The reaction [C4H9N]H* + Ru(EtCp)2 → [C4H9N]Ru(EtCp)* + EtCpH (Ru(EtCp)2 = bis(ethylcyclopentadienyl)ruthenium) at a full inhibitor layer of butylamine (bound by BuNH2 → C4H10N* + ½ H2; 5.6 per nm²), less one molecule per cell, on bare TiN(100) (1.78 nm² cell) was studied in rev-vdW-DF2//r2SCAN+rVV10 (remark: not checked against measurements; a lower path may exist; from a constrained structure, not a true saddle), where its transition-state energy (relative to the separated reactants) equals 5.73 eV and its activation barrier (from the adsorbed state) equals 6.51 eV.

The reaction Ru(EtCp)2 → C14H17Ru* + H* (by C-H scission; Ru(EtCp)2 = bis(ethylcyclopentadienyl)ruthenium) at a full inhibitor layer of (dimethylamino)trimethylsilane (bound by SiMe3(NMe2) → SiC5H14N* + ½ H2; 1.9 per nm²), less one molecule per cell, on bare Ru(0001) (1.57 nm² cell) was studied in rev-vdW-DF2//r2SCAN+rVV10 (remark: not checked against measurements; an unconfirmed saddle), where its transition-state energy (relative to the separated reactants) equals -0.71 eV and its shift of the transition-state energy by the inhibitor (inhibited less uninhibited surface, each at its best site) equals 1.13 eV.

Within ωB97M-V//r2SCAN+rVV10, the ligand transfer O* + NbF5 → O-NbF4* + F*, which hands F to a top Al atom (originally bonded to 3 O) on bare amorphous Al2O3 (1.11 nm² cell) (remark: not checked against measurements; a higher saddle may lie on the way; one patch of a glass that a learned potential made) is found to have a transition-state energy (relative to the separated reactants) of -2.59 eV and a reverse barrier of 0.05 eV.

Within r2SCAN+rVV10, the reaction MoOCl4 → MoOCl3* + Cl* at a full inhibitor layer of (dimethylamino)trimethylsilane (bound by SiMe3(NMe2) → SiC5H14N* + ½ H2; 2.0 per nm²), less one molecule per cell, on bare W(110) (1.48 nm² cell) (remark: not checked against measurements) is found to have a transition-state energy (relative to the separated reactants) of -6.81 eV and a reaction energy (from the separated reactants to the adsorbed products) of -7.30 eV.

The reaction MoCl4* + H2 → MoHCl3* + HCl on Si(100)-(2×1), with one H on each dimer atom, carrying the product of Si-H* + MoCl5 → Si-MoCl4* + HCl (1.18 nm² cell) was studied in HSE06-D3(BJ)//r2SCAN+rVV10 with a ωB97M-V cluster correction (remark: not checked against measurements), where its transition-state energy (relative to the separated reactants) equals 0.81 eV, its reaction energy (from the separated reactants to the adsorbed products) equals 0.52 eV, its reaction energy (from the separated reactants to the separated products) equals 0.71 eV and its desorption energy of the gaseous product equals 0.19 eV.

Within PBE0-D3(BJ) on r2SCAN+rVV10 geometries, the reaction B-O + NH3 → B-NH2 + H-O of one molecule with one B-O bond in BSG dielectric containing four boron atoms per 15 silicon atoms (represented by Si30B8O72) (at one 1.36 Å bond picked as typical, with the attacked B bonded to 3 O, and the leaving O to 1 B and 1 Si at an angle of 145° to the bond) (remark: barely checked against measurements; the glass is a bond-switching model; probably about 0.2 eV too low, to judge by coupled cluster on molecules) is found to have a transition-state energy (relative to the free gas and the empty glass) of 0.80 eV.

Within ωB97M-V//r2SCAN+rVV10, the reaction O-H* + HfI4 → O-HfI3* + HI at a full inhibitor layer of trimethoxy(propyl)silane (bound by Si(nPr)(OMe)3 + H* → SiC5H13O2* + CH4O; 2.5 per nm²) on a-HfO2 (6.7 OH/nm²) (1.19 nm² cell) (remark: not checked against measurements; an unconfirmed saddle; one patch of a glass that a learned potential made) is found to have a transition-state energy (relative to the separated reactants) of -0.29 eV, an activation barrier (from the adsorbed state) of 0.37 eV and a shift of the transition-state energy by the inhibitor (inhibited less uninhibited surface, each at its best site) of 1.97 eV.

The reaction Si-CH3 + H2O → Si-OH + CH4 of one molecule with one Si-CH3 bond in hydrogenated amorphous SiC with 42 atomic percent hydrogen (simulated as Si40C44H60) (at one 1.88 Å bond picked as typical, with the attacked Si bonded to 1 H and 3 C, and the leaving C to 3 H and 1 Si at angles of 109°, 111° and 115° to the bond) was studied in rev-vdW-DF2 on r2SCAN+rVV10 geometries (remark: barely checked against measurements; the glass is a bond-switching model; probably about 0.2 eV too low, to judge by coupled cluster on molecules), where its transition-state energy (relative to the free gas and the empty glass) equals 2.37 eV and its activation barrier (from the molecule's lowest state beside the bond) equals 2.24 eV.

The reaction Si(nPr)(OMe)3 → Si(nPr)(OMe)2* + OMe* (Si(nPr)(OMe)3 = trimethoxy(propyl)silane) on clean (001) surface of C54-TiSi2 (1.57 nm² cell) was studied in rev-vdW-DF2//r2SCAN+rVV10 (remark: r2SCAN+rVV10 missed its lab check on barriers; the slab has a lower form), where its transition-state energy (relative to the separated reactants) equals -2.02 eV.

Within rev-vdW-DF2 on r2SCAN+rVV10 geometries, the reaction B-C + H2O → B-OH + H-C of one molecule with one B-C bond in amorphous SiBCN with 8% H (modelled as Si28B24N54C8H10) (at one 1.59 Å bond picked for a low transition state, with the attacked B bonded to 2 N and 1 C, and the leaving C to 3 B and 1 Si at angles of 99°, 116° and 126° to the bond) (remark: barely checked against measurements; the glass is a bond-switching model; this glass's gap and easiest reactions may be those of defects; probably about 0.2 eV too low, to judge by coupled cluster on molecules) is found to have a transition-state energy (relative to the free gas and the empty glass) of -0.04 eV and an activation barrier (from the molecule's lowest state beside the bond) of 1.01 eV.

Within HSE06-D3(BJ)//r2SCAN+rVV10, the reaction N-H* + Hf(NEtMe)4 → N-Hf(NEtMe)3* + HNEtMe (Hf(NEtMe)4 = tetrakis(ethylmethylamido)hafnium) at a full inhibitor layer of acetic acid (bound by AcOH + NH2* → C2H3O2* + NH3; 4.3 per nm²), less one molecule per cell, on amorphous Si3N4 with 4.3 NH2 and 4.3 NH per nm² (1.16 nm² cell) (remark: not checked against measurements; its edge-sharing tetrahedra may be unusually reactive; one patch of a glass that a learned potential made; the slab has a lower form) is found to have a transition-state energy (relative to the separated reactants) of 0.23 eV, a shift of the transition-state energy by the inhibitor (inhibited less uninhibited surface, each at its best site) of 1.13 eV, a reaction energy (from the separated reactants to the adsorbed products) of 0.10 eV and a reaction energy (from the separated reactants to the separated products) of 0.06 eV.

Within r2SCAN+rVV10, the reaction O-H* + Hf(NMe2)4 → O-Hf(NMe2)3* + HNMe2 (Hf(NMe2)4 = tetrakis(dimethylamido)hafnium) at a full inhibitor layer of butylphosphonic acid (bound by BuPO3H2 + OH* → PC4H10O3* + H2O; 4.5 per nm²), less one molecule per cell, on hydroxylated monoclinic ZrO2(-111), with 4.5 bridging OH per nm² (1.33 nm² cell) (remark: not checked against measurements; a higher saddle may lie on the way; an unconfirmed saddle; the reference layer relaxed to a lower form) is found to have a transition-state energy (relative to the separated reactants) of 0.80 eV, an activation barrier (from the adsorbed state) of 1.63 eV and a shift of the transition-state energy by the inhibitor (inhibited less uninhibited surface, each at its best site) of 3.27 eV.

The reaction Hf(NEtMe)4 → Hf(NEtMe)3* + NEtMe* (Hf(NEtMe)4 = tetrakis(ethylmethylamido)hafnium) at a full inhibitor layer of pyridine (bound by pyridine → C5H4N* + ½ H2; 4.7 per nm²) on bare Cu(111) slab (1.48 nm² cell) was studied in rev-vdW-DF2//r2SCAN+rVV10 (remark: not checked against measurements; a surface atom is drawn up, over an unknown barrier; from a constrained structure, not a true saddle), where its transition-state energy (relative to the separated reactants) equals 2.86 eV, its activation barrier (from the adsorbed state) equals 3.50 eV and its shift of the transition-state energy by the inhibitor (inhibited less uninhibited surface, each at its best site) equals 3.73 eV.

The reaction Ta-O + NH3 → Ta-NH2 + H-O of one molecule with one Ta-O bond in Ta2O5 in the amorphous state (at one 2.07 Å bond picked as typical, with the attacked Ta bonded to 6 O, and the leaving O to 3 Ta at angles of 106° and 106° to the bond) was studied in r2SCAN+rVV10 (remark: barely checked against measurements; a learned potential made the glass; other bonds change too; probably about 0.2 eV too low, to judge by coupled cluster on molecules; the search is unsure in glasses with a metal; the attacked bond doesn't fully break; a higher saddle may lie on the way), where its transition-state energy (relative to the free gas and the empty glass) equals 1.71 eV.

Within optB88-vdW//r2SCAN+rVV10, the reaction O-H* + MoCl5 → O-MoCl4* + HCl at a full inhibitor layer of (dimethylamino)trimethylsilane (bound by SiMe3(NMe2) + H* → SiC3H9* + C2H7N; 3.4 per nm²), less one molecule per cell, on a-TiO2 (4.1 OH/nm²) (1.46 nm² cell) (remark: not checked against measurements; one patch of a glass that a learned potential made) is found to have a transition-state energy (relative to the separated reactants) of -0.30 eV, an activation barrier (from the adsorbed state) of 0.73 eV, a shift of the transition-state energy by the inhibitor (inhibited less uninhibited surface, each at its best site) of 0.60 eV, a reaction energy (from the separated reactants to the adsorbed products) of -1.47 eV and a reaction energy (from the separated reactants to the separated products) of -1.13 eV.

The reaction Si-F + H2 → Si-H + HF of one molecule with one Si-F bond in FSG (SiOF) with 7 at.% F (modeled as Si36F8O68) (at one 1.59 Å bond picked for a low transition state, with the attacked Si bonded to F at 1.59, O at 1.60, O at 1.60 and O at 1.62 Å, and the leaving F to 1 Si) was studied in r2SCAN on r2SCAN+rVV10 geometries (remark: barely checked against measurements; the glass is a bond-switching model; probably about 0.2 eV too low, to judge by coupled cluster on molecules), where its transition-state energy (relative to the free gas and the empty glass) equals 2.56 eV and its activation barrier (from the molecule's lowest state beside the bond) equals 2.60 eV.